Task: estimate the DFT (r2SCAN) result for TaNiAl (Imma).
Answer: magnetisation μ0M 0.092 T and spin polarization P at the Fermi energy -11 %

Q: What does r²SCAN+U give for ZnCo(HPO₃)₂·5H₂O (P1̄)?
A: The magnetisation μ0M is 0.13 T.